Sc₃LaN [Pm-3m] was studied in DFT-LDA, where its lowest ω_opt(Γ) (< 0 if imaginary) equals 112.1 cm-1.

CoNi₄Si₁₀ [R-3m] (uniaxially strained by -3% along [0001], zero transverse strain) was studied in GFN1-xTB (tight binding), where its total energy per atom referenced to zero strain equals 6.294 meV atom⁻¹ and its uniaxial stress (tension positive) equals -5.083 GPa.

Within LAK, Pd [Fm-3m] is found to have a C44 of 47.95 GPa, a Poisson's ratio (Voigt–Reuss–Hill average) of 0.401, a longitudinal acoustic velocity (polycrystalline average) of 3.929 km s⁻¹, a transverse sound velocity vt of the polycrystalline aggregate of 1.599 km s⁻¹ and a Debye temperature derived from elastic moduli of 212.4 K. As measured, it has a C44 of 71.37 GPa (single crystal, 293 K, ultrasonic), a Poisson's ratio of 0.39 (fcc), a longitudinal speed of sound of 4.68 km/s, a transverse speed of sound of 2.005 km/s (cubic, 0 K) and a Debye temperature of 275 K (fcc, calorimetric, approximate).

KLaSn₂O₆ [P4/mmm] ([110]–[001] shear strain: +6.75%) was studied in DFT (PBEsol), where its total energy per atom referenced to zero strain equals 14.73 meV atom⁻¹ and its τ equals 5.314 GPa.